Simulation summary

Cr₃W₃Pt₂ intermetallic in R32
functional: r2SCAN meta-GGA
net spin moment: 0.53 Bohr magnetons per atom